crystal & case & theory & remark & s-orbital spin population in the atom's PAW sphere [electrons] \\
\hline
low-density amorphous InGaZnO₄ (5.53 g/cm³) & H atom (neighbours Zn at 1.79 Å (which has 4 O), Zn at 1.82 Å (4 O); nearest O at 2.42 and 2.57 Å) with the most spin in its sphere at interstitial H (charge 0; as H on metal; nearest metals Zn at 1.8 Å, Zn at 1.8 Å, Zn at 3.4 Å, Zn at 3.4 Å and Ga at 3.5 Å) & HSE06 on r2SCAN geometries & a learned potential made the glass; this form is never the stable one in HSE06 & 0.265 \\